Computed values

We ran r2SCAN+rVV10 on K2NaBP2 [C2/m] and found that its ∂Eg/∂p is 18.5 meV/GPa, its calculated dE_g/d ln V is -0.42 eV, its calculated V(∂Eg^dir/∂V) is -0.88 eV and its incompressibility K is 22.9 GPa. When chromium tungsten oxide (CrW3O12) [P1] is calculated with r2SCAN, the ΔHf is -2.09 eV atom⁻¹.